{"compound": "amorphous In-Zn oxide (In:Zn = 1:1)", "system": "metal atom (of those within 4 Å) whose 1s level changes most at an O vacancy (charge +2)", "method": "LAK ΔSCF on r²SCAN geometries", "remark": "not checked against measurements; a learned potential made the glass; some sites include a lasting rearrangement of the glass", "1-standard-deviation spread of the Zn 2p XPS chemical shift over the 9 sites at which that atom is zinc [eV]": 0.32}
{"compound": "amorphous HfO2 with 6.7 OH/nm²", "system": "1,2,4-triazole adsorbed, 1.19 nm² cell", "method": "r²SCAN+rVV10", "remark": "one patch of a glass that a learned potential made", "d(N_ads–Hf_surf), shortest [Å]": 2.46, "d(H_ads–O_surf), shortest [Å]": 2.23, "q_Bader of the adsorbed molecule [e]": 0.03}
{"compound": "LaPdGa6", "space_group": "P4/mmm", "system": "r2SCAN structure", "method": "HSE06 + Boltzmann transport with a constant mean free path", "remark": "not checked against measurements", "transverse orbital magnetoresistance Δρ/ρ at Bλ = 100 T nm (averaged over three axes) [%]": 4.2, "transverse orbital magnetoresistance Δρ/ρ at Bλ = 1000 T nm (averaged over three axes) [%]": 87, "longitudinal orbital magnetoresistance Δρ/ρ at Bℓ = 100 T nm, averaged over three axes [%]": 2.0, "longitudinal orbital magnetoresistance Δρ/ρ at Bℓ = 1000 T nm, averaged over three axes [%]": 24}
{"compound": "amorphous Ta2O5 with 4.7 OH per nm²", "system": "reaction O-H* + MoO2Cl2 → O-MoO2Cl* + HCl, 1.27 nm² cell", "method": "rev-vdW-DF2//r²SCAN+rVV10", "remark": "r2SCAN+rVV10 missed its lab check on barriers; a higher saddle may lie on the way; a lower path may exist; a proton moves first, over the path's highest saddle; includes a surface proton's move; one patch of a glass that a learned potential made; other bonds change too; the slab has a lower form", "activation barrier from the adsorbed state [eV]": 0.40}
{"compound": "cubic (B1) Al0.75Sc0.25N with 6.25% Ca on the cation sublattice and 2.08% compensating vacancies on the N sublattice", "system": "stress-free, one quasi-random Al33Sc12Ca3N47 cell", "method": "GGA-PBEsol", "remark": "not checked against measurements", "a lattice parameter [Å]": 4.228}
{"compound": "rhombohedral indium gallium zinc oxide (ZnInGaO4)", "space_group": "R3m, rhombohedral", "system": "La replacing In", "method": "r2SCAN meta-GGA", "net atomic charge of La from Bader analysis, defect charge state 0 [e]": 2.14}
{"compound": "clean Ru(0001)", "system": "Sn atom (in C6H18N3Sn; bonded to 3 N, and to Ru of the surface) of reacted Sn(NMe2)4 (split into C6H18N3Sn (on Ru) and C2H6N (on Ru)), coverage 0.99 per nm²", "method": "RPBE ΔSCF on r²SCAN+rVV10 geometries", "remark": "its lab check passed, but had no case like this; its calibration, in a metal, may not carry over; other products may be lower", "Sn 3d5/2 core-level binding energy relative to EF (calibrated against one experimental peak) [eV]": 485.56}
{"compound": "wurtzite aluminum nitride", "space_group": "P63mc, hexagonal", "system": "interstitial H atom, charge +1, no free-carrier scattering, 1e20 defects/cm³", "method": "HSE06 (partly with r²SCAN force constants) + T-matrix and Boltzmann transport", "remark": "the same calculation in r2SCAN missed its lab check on dopants that give free carriers; the defect's scattering is probably a little low; rough, as an atom is too loosely held to be harmonic", "mean defect-induced phonon scattering rate at 2 THz [ns⁻¹]": 10, "mean defect-induced phonon scattering rate at 3 THz [ns⁻¹]": 310, "mean defect-induced phonon scattering rate at 4 THz [ns⁻¹]": 230, "mean defect-induced phonon scattering rate at 6 THz [ns⁻¹]": 65, "mean defect-induced phonon scattering rate at 8 THz [ns⁻¹]": 100, "mean defect-induced phonon scattering rate at 12 THz [ns⁻¹]": 150}
{"compound": "Rh(cyclo[CCH2CH2CHCHCH2CH2CH])Cp adsorbed on Rh(211)", "method": "RPBE//rev-vdW-DF2", "remark": "the same calculation in rev-vdW-DF2 missed its lab check; some starts fell apart, so it may be short-lived", "reaction energy of formation from solid rhodium, gaseous CH4 and gaseous H2 [eV]": 14.64}
{"compound": "gas-phase reaction Rh(EtCp)(chd) → Rh(cyclo[CH2CHCHCHCHCH]) + EtCpH", "system": "EtCpH: 1-ethylcyclopentadiene, chd: 1,3-cyclohexadiene", "method": "transition-state theory on PBE0-D3(BJ) with Lindemann falloff", "remark": "the same calculation in ωB97M-V missed its lab check on main-group rates; the saddle lies below the separated products; a ground state's spin is unsure", "log10 of the rate coefficient in s⁻¹ at 300 °C with N2 as bath gas at 100 Pa": -12.5}
{"compound": "splitting of chemisorbed AlI2 into adsorbed AlI and an iodine adatom on Al-terminated Al3Ta(110)", "method": "harmonic transition-state theory on optB88-vdW//rev-vdW-DF2", "remark": "the same calculation in rev-vdW-DF2 missed its lab check on barriers; the surface itself rearranges", "log10(k_rev/s⁻¹) at 300 °C, per site at unit coverages": 12.6}
{"compound": "one Sr atom on a free-standing pristine MoTe2 monolayer with the trigonal prismatic 1H structure", "system": "at the transition state for passing through", "method": "r²SCAN+rVV10", "perpendicular distance from the mid-plane of the sheet [Å]": 1.26, "QB(Sr) [e]": 1.27, "Hirshfeld magnetic moment of Sr [μB]": 0.06, "total spin moment of the cell [μB]": 0, "nearest-neighbor Sr–Te distance [Å]": 2.79, "nearest-neighbor Sr–Mo distance [Å]": 2.99}